r2SCAN run on zinc-blende gallium phosphide (space group F-43m), native phosphorus interstitial, charge 0, Cs symmetry, atom: the defect's P, with 1 P and 1 Ga as neighbours finished: bond angle θ(P-P-Ga) = 116 degrees